Bi3Y2La (space group Immm) was studied in r2SCAN+rVV10, where its lightness in the CIE L*a*b* color space equals 70, its CIELAB red-green coordinate a* equals 0.00, its b* equals -1 and its metric chroma C*ab equals 1.

ordered LiHg0.2Cd0.8 (space group P4/mmm) was studied in DFT-r2SCAN, where its lightness in the CIE L*a*b* color space equals 92, its CIELAB red-green coordinate a* equals -1, its b* equals -2 and its metric chroma C*ab equals 3.